[rev-vdW-DF2] Si/Ti-terminated Ti5Si3(0001) with H in a subsurface interstitial position, energetically most favourable site 2.15–4.3 Å into the slab, at 2.1 H atoms per square nanometre: z(H) − z(top atoms of clean surface) = -3.88 angstrom, distance from the hydrogen atom to its nearest titanium neighbor = 2.24 angstrom, Bader charge on H = -0.66 e
[rev-vdW-DF2] transition state for diffusion of H into the Si/Ti-terminated C54-TiSi2(131) surface, axes a < b < c, 1.4 H atoms/nm², between its most stable site up to 2.15 Å deep and that 2.15 to 4.3 Å deep: z(H) − z(top atoms of clean surface) = -1.41 angstrom, distance from the hydrogen atom to its nearest silicon neighbor = 1.84 angstrom, distance from the hydrogen atom to its nearest titanium neighbor = 1.88 angstrom, Bader charge on H = -0.50 e
[rev-vdW-DF2] saddle-point configuration for an inward H hop at the Sc-terminated ScSi(010) surface, axes c < a < b, the most weakly bound atom of an adsorbed layer of 10.3 H atoms/nm² (6 per cell), with the others left on the surface, between its most stable site on the surface and that up to 2.15 Å deep: z(H) − z(top atoms of clean surface) = -1.01 angstrom, distance from the hydrogen atom to its nearest silicon neighbor = 1.68 angstrom, distance from the hydrogen atom to its nearest scandium neighbor = 1.90 angstrom, shortest distance from this hydrogen atom to another hydrogen atom of the layer = 3.66 angstrom, Bader charge on H = -0.71 e
[rev-vdW-DF2] transition state for diffusion of H into the Al-terminated θ-CuAl2(001) surface, 1.4 H/nm², most stable subsurface site at depth ≤ 2.15 Å ↔ most stable site at depth 2.15–5 Å: z(H) − z(top atoms of clean surface) = -2.77 angstrom, distance from the hydrogen atom to its nearest aluminum neighbor = 1.69 angstrom, Bader charge on H = -0.93 e